First-principles data

crystal & symmetry & case & theory & remark & ⁷⁵As isotropic hyperfine coupling constant a_iso [MHz] & b(⁷⁵As) (anisotropic hf term, A∥ = a + 2b) [MHz] \\
\hline
zinc-blende GaAs & F-43m & Be on Ga's site next to O on As's site, charge -1, spin 1/2, about Cs symmetry, nucleus: As with 4 Ga at 2.44 to 2.46 Å, 2.46 Å from the atom with the most spin & PBEsol on HSE06 geometries & this charge is never the stable one; the isotropic part lacks core polarization; in a test radical the isotropic part was over 25% off the all-electron value & 61.4 & 16.3 \\